Within hybrid DFT (HSE06), Al at the Ti position neighboring Mg at the Ti position (Al_Ti–Mg_Ti) in rutile TiO2 (P4_2/mnm) (charge 0, spin 1/2, about C1 symmetry, nucleus: Ti with 6 O at 1.80 to 2.11 Å, 3.93 Å from the atom with the most spin) (remark: a lower, rearranged state exists) is found to have an isotropic ⁴⁷Ti hyperfine coupling a of -0.79 MHz, an axial ⁴⁷Ti hyperfine coupling b (A∥ = a + 2b) of -0.26 MHz, a net spin on the atom (in its Voronoi cell) of -0.001 electrons, a net p spin on the atom (in its PAW sphere) of 0.001 electrons and a net d spin on the atom (in its PAW sphere) of -0.001 electrons.